Computed values

- chalcopyrite MgSnAs2 [I-42d]: a fit to the RPA's screening (on r2SCAN's bands) range-separation parameter 1.12 Å⁻¹
- CuInAl₄S₈ [F4̄3m]: a fit to the RPA's screening (on r2SCAN's bands) range-separation parameter 1.29 Å⁻¹
- Mg₃WN₄ [Pmn2₁]: a fit to the RPA's screening (on r2SCAN's bands) range-separation parameter 1.33 Å⁻¹
- ordered In₁.₅Ga₀.₅O₃ [Ia3̄]: a fit to the RPA's screening (on r2SCAN's bands) range-separation parameter 1.41 Å⁻¹
- ZnSnAsP [I2₁2₁2₁]: a fit to the RPA's screening (on r2SCAN's bands) range-separation parameter 1.20 Å⁻¹
- MgCdZn2Se4 [I-42m]: a fit to the RPA's screening (on r2SCAN's bands) range-separation parameter 1.18 Å⁻¹
- YAlSe3 [Pm]: a fit to the RPA's screening (on r2SCAN's bands) range-separation parameter 1.18 Å⁻¹
- Rb2Sn3O7 [Pnma]: a fit to the RPA's screening (on r2SCAN's bands) range-separation parameter 1.37 Å⁻¹
- AlGeTe [R3̄m]: a fit to the RPA's screening (on r2SCAN's bands) range-separation parameter 1.13 Å⁻¹
- Li₅AsS₄Br₂ [Amm2]: a fit to the RPA's screening (on r2SCAN's bands) range-separation parameter 1.20 Å⁻¹
- two-layer pseudowollastonite (CaSiO3) [C2/c]: a fit to the RPA's screening (on r2SCAN's bands) range-separation parameter 1.41 Å⁻¹
- SrAgP [P6₃/mmc]: a fit to the RPA's screening (on r2SCAN's bands) range-separation parameter 1.26 Å⁻¹